First-principles data

HSE06+D3(BJ) predicts that the N-decorated V_O near the interface between amorphous HfO2 and monolayer WS2 (distance from interface 1 into the amorphous HfO2: 1.1 Å) (remark: one site in one model; this method missed its lab check) has a transition level above valence band of monolayer WS2 (+1/-1) of 1.65 eV.